r²SCAN+rVV10 run on Hf₂Pt₂Se₃S₅, two-dimensional (2D) nanosheet finished: electron affinity (EA) = 4.82 eV
optB88-vdW run on WSeTe, sheet (remark: doubtful) finished: electron affinity (EA) = 4.13 eV
DFT-r2SCAN run on ordered WS₀.₅Se₁.₅, two-dimensional (2D) nanosheet, +0.8% in-plane uniaxial strain perpendicular to the shortest lattice vector (remark: doubtful) finished: electron affinity (EA) = 3.96 eV
DFT-PBEsol run on ordered CrI₀.₅Br₂.₅, two-dimensional (2D) nanosheet (remark: doubtful) finished: electron affinity (EA) = 4.63 eV
optB86b-vdW run on Sn2PtS2Se4, sheet, +3.2% biaxial strain in its plane (remark: doubtful) finished: electron affinity (EA) = 4.90 eV
DFT-PBEsol run on PbBi₂Te₄, two-dimensional (2D) nanosheet finished: electron affinity (EA) = 4.42 eV
WC run on lead(II) oxide, two-dimensional (2D) nanosheet finished: electron affinity (EA) = 2.02 eV
DFT-r2SCAN run on indium monosulfide, two-dimensional (2D) nanosheet finished: electron affinity (EA) = 4.56 eV